Q: What does LDA (VWN) give for Ag₂Ti (No. 129)?
A: The average DOS within approximately ±0.2 eV of the Fermi level is 0.557 states/eV per atom.

Q: What does N12 give for Sn₂Rh (No. 225)?
A: The average DOS within approximately ±0.2 eV of the Fermi level is 0.387 states/eV per atom, the ⟨vF⟩ is 8.392 10⁵ m/s, the isotropic shear modulus μ (Hill approximation) is 36.22 GPa, the polycrystalline Young's modulus (Hill) is 97.89 GPa, the second-order elastic constant C11 is 160.8 GPa and the second-order elastic constant C12 is 84.32 GPa.

Q: What does DFT-r2SCAN give for Al₄PdLaGe₂ (No. 166)?
A: The average DOS within approximately ±0.2 eV of the Fermi level is 0.208 states/eV per atom.

Task: estimate the LAK result for WC-type ZrTe (-1.5% uniaxial strain along [11-20]).
Answer: average DOS within approximately ±0.2 eV of the Fermi level 0.141 states/eV per atom, strain-induced change in total energy 1.670 meV atom⁻¹ and uniaxial normal stress (compression negative) -1.446 GPa

Q: What does r²SCAN+SOC give for SnAgTi (No. 194)?
A: The average DOS within approximately ±0.2 eV of the Fermi level is 0.760 states/eV per atom.

Task: estimate the r²SCAN-L result for rock-salt InP (No. 225) (-2.25% uniaxial strain along [111]).
Answer: average DOS within approximately ±0.2 eV of the Fermi level 0.527 states/eV per atom, ⟨vF⟩ 6.540 10⁵ m/s, strain-induced change in total energy 3.143 meV atom⁻¹ and uniaxial normal stress (compression negative) -2.058 GPa

Q: What does MS-PBEl give for A15 Nb₃Te?
A: The average DOS within approximately ±0.2 eV of the Fermi level is 0.536 states/eV per atom.

Q: What does vdW-DF-cx give for LaNiCu2 (R3m)?
A: The average DOS within approximately ±0.2 eV of the Fermi level is 0.528 states/eV per atom and the ⟨vF⟩ is 3.680 10⁵ m/s.

Q: What does r²SCAN+rVV10 give for B33 NiTi (Cmcm) (-1.5% biaxial strain in the (001) plane, other dimensions held)?
A: The average DOS within approximately ±0.2 eV of the Fermi level is 0.467 states/eV per atom, the ⟨vF⟩ is 2.689 10⁵ m/s, the strain-induced change in total energy is 6.819 meV atom⁻¹ and the avg. in-plane stress (+ = tension) is -5.755 GPa.

Task: estimate the DFT-PBEsol result for La3P2Se (Immm) (on the lattice of La3P2S).
Answer: average DOS within approximately ±0.2 eV of the Fermi level 0.293 states/eV per atom

Q: What does DFT-HSE06 give for Pb₂Ru (No. 140) (at 3 GPa)?
A: The average DOS within approximately ±0.2 eV of the Fermi level is 0.505 states/eV per atom.

Task: estimate the vdW-DF3-opt2 result for HfTa3Rh4 (Cm) (+1.6% biaxial strain in the (001) plane, other dimensions held).
Answer: average DOS within approximately ±0.2 eV of the Fermi level 0.820 states/eV per atom

Task: estimate the vdW-DF2 result for V2O (P-3m1).
Answer: average DOS within approximately ±0.2 eV of the Fermi level 0.812 states/eV per atom and ⟨vF⟩ 2.259 10⁵ m/s

Task: estimate the r²SCAN+rVV10 result for ZnNiBa (No. 194).
Answer: average DOS within approximately ±0.2 eV of the Fermi level 0.488 states/eV per atom

Task: estimate the DFT-PBEsol result for W₃MoV₆ (No. 38) (on the lattice of Nb6MoW3).
Answer: average DOS within approximately ±0.2 eV of the Fermi level 1.273 states/eV per atom

Q: What does DFT-r2SCAN give for NiV₂ (No. 69)?
A: The average DOS within approximately ±0.2 eV of the Fermi level is 0.971 states/eV per atom and the ⟨vF⟩ is 3.439 10⁵ m/s.